Computed values

tetragonal ordered RbMg0.5Cd0.5F3 (P4/mmm, no. 123), Cl atom occupying a F lattice site (next to 2 Cd), substituted fraction x = 1/18 | HSE06 | computed largest energy gap near the Fermi level: 6.279 eV | computed HOMO-LUMO gap: 6.279 eV
orthorhombic Ni5Sn(1 0 0) surface (Cmmm, no. 65), 7.3 Å thin film | HSE06 | computed Eg: 0.00 eV
monoclinic PbSnSTe (P2_1/m, no. 11) | PET-OMAD-S (machine-learned potential) | lowest optical phonon frequency at Γ (imaginary shown as negative): 37.45 cm-1
tetragonal ordered ZnSn0.5Si0.5N2 (I-4, no. 82), neutral Sn antisite on the Zn site (site 1 of 2), periodic cell with 40 atoms | CAM-B3LYP (remark: doubtful) | computed largest energy gap near the Fermi level: 2.986 eV
CsRb2Cr3Se6 (Cm) | r²SCANh | volume: 25.4 A^3/atom
orthorhombic ordered Ru2Si0.5Ge0.5 (Pmn2_1, no. 31) | PBEsol | N(E) within ~0.4 eV of EF: 0.827 states/eV per atom | ΔH_mix relative to Ru2Si (Pnma) and Ru2Ge (Pnma): 6.837 meV/atom
LaZnAs2 (P4/nmm), (100) surface, 6.1 Å film | rev-vdW-DF2 | work function: 4.03 eV
hexagonal TiAuAl (P6_3/mmc, no. 194) | MGGAC | N(E) within ~0.2 eV of EF: 0.884 states/eV per atom
trigonal SnGe14C (P3m1, no. 156), neutral C self-interstitial, periodic cell with 48 atoms | PBEsol | N(E) within ~0.4 eV of EF: 0.114 states/eV per atom
orthorhombic Cd2HgS2Se(0 1 0) surface (Imm2, no. 44), 4.2 Å thin film | r²SCAN+D3(BJ) | ionization energy: 5.76 eV
Y2AuIn8 (Cmmm), neutral Y-on-In antisite (site 3 of 3), 33-atom cell | r²SCAN | N(E) within ~0.4 eV of EF: 0.408 states/eV per atom
Ca2Nb2O7 (C2/m), (110) surface, 16.4 Å film | HSE06 | conduction band minimum below the vacuum level: 2.25 eV
rhombohedral Zn3Al2Te6 (R3, no. 146), neutral vacant Al site (site 2 of 2), periodic cell with 33 atoms | r²SCAN | average nearest-neighbor outward relaxation at the defect site: -0.090 Å | max. displacement of host atoms: 0.142 Å
monoclinic UCu2P2O10 (C2/m, no. 12) | HISS (remark: doubtful) | computed largest energy gap near the Fermi level: 5.008 eV
triclinic ordered Ge2.5Si2.5C (P1, no. 1), neutral vacant C site (next to 1 Ge and 3 Si), 24-atom supercell, elemental reference states | HSE06 (remark: doubtful: it includes the strain energy of another functional's geometry) | E_form: -0.61 eV
orthorhombic ordered LaCo2Si0.5Ge0.5N (Amm2, no. 38) | r²SCAN | average distance between Si and its 6 nearest neighbours: 2.374 Å
monoclinic Ca2Au3Sn2 (C2/m, no. 12), neutral Ca antisite on the Au site (3-fold site), 42-atom supercell, elemental reference states | GAM (remark: doubtful: it includes the strain energy of another functional's geometry) | E_form: 1.51 eV
orthorhombic HfSn2SiO8 (Immm, no. 71) | SevenNet-l3i5 (machine-learned potential) | volume: 11.5 A^3/atom
monoclinic Sr6SeTe5 (C2/m, no. 12), neutral Se antisite on the Te site (site 3 of 3), periodic cell with 36 atoms | HSE06 | computed largest energy gap near the Fermi level: 2.576 eV | computed HOMO-LUMO gap: 2.576 eV
monoclinic Y2I3 (C2/m, no. 12), neutral vacant Y site (9-fold site), periodic cell with 30 atoms | LDA | cell spin magnetic moment: 2.994 Bohr magnetons | maximum local spin moment: 0.522 Bohr magnetons
orthorhombic SrZn2Al5(0 1 0) surface (Immm, no. 71), 14.6 Å thin film | vdW-DF | N(E) within ~0.2 eV of EF: 0.370 states/eV per atom
tetragonal BeOsSi (I4mm, no. 107) | PBEsol+SOC (remark: doubtful: it includes the strain energy of another functional's geometry) | heat of formation: -0.52 eV per atom
tetragonal ZnSnBi2 (I-42d, no. 122), Sc atom occupying a Sn lattice site, substituted fraction x = 1/8 | LDA | N(E) within ~0.4 eV of EF: 0.243 states/eV per atom
tetragonal Mg3AgIn12 (P4/mmm, no. 123) | PET-MAD-S 1.6 (machine-learned potential) | bulk modulus B: 44 GPa
tetragonal HfTiCoIn (P4mm, no. 99) | PET-OMat-S (machine-learned potential) | heat of formation: -0.23 eV per atom
CoVO4 (C2/m), (100) surface, 16.6 Å film | r²SCAN | conduction band minimum below the vacuum level: 7.27 eV
WRu2Zn (P4/mmm) | r²SCAN+D3(BJ)-ATM | volume: 14.0 A^3/atom
tetragonal BaMgAsF(1 0 0) surface (P4/nmm, no. 129), 13.1 Å thin film | r²SCAN+SOC (remark: doubtful: it includes the strain energy of another functional's geometry) | specific surface energy: 0.81 J/m^2
SrAl2As2 (P63/mmc), neutral Sr interstitial, 40-atom cell | r²SCAN-L | computed largest energy gap near the Fermi level: 0.274 eV | computed HOMO-LUMO gap: 0.274 eV
trigonal Ru3CuAl2 (P-3m1, no. 164) | PBEsol | N(E) within ~0.2 eV of EF: 1.073 states/eV per atom
Mg2NbAs3 (Cmc21) | PET-MAD-S 1.6+D3(BJ) (machine-learned potential) | volume: 23.5 A^3/atom
rhombohedral Zr2V3Ir (R-3m, no. 166), Mn atom occupying a vanadium lattice site, substituted fraction x = 1/12 | TM (remark: doubtful: the average over energy may be far from the value at the Fermi level itself, and can even change the other way) | N(E) within ~0.4 eV of EF: 0.852 states/eV per atom